DFT results

a-SiO2 with an OH site density of 4.1 sites/nm², reaction O-H* + HfCp(NMe2)3 → O-Hf(C5H5)(NMe2)2* + HNMe2 (HfCp(NMe2)3 = (cyclopentadienyl)tris(dimethylamido)hafnium) at a full inhibitor layer of (dimethylamino)dimethyl(octyl)silane (bound by SiMe2(nOct)(NMe2) + H* → SiC10H23* + C2H7N; 2.8 per nm²), less one molecule per cell,, 1.45 nm² cell, gas at 10 Pa by transition-state theory on HSE06-D3(BJ)//r²SCAN+rVV10 (remark: not checked against measurements; an unconfirmed saddle; one patch of a glass that a learned potential made; the reference layer relaxed to a lower form; the separated products may be too high; the slab has a lower form; with estimated vibrations) → lg(r_net / s⁻¹) per site, competing pathways excluded, T = 150 °C -9.8, lg(r_net / s⁻¹) per site, competing pathways excluded, T = 250 °C -9.1, lg(r_net / s⁻¹) per site, competing pathways excluded, T = 350 °C -8.6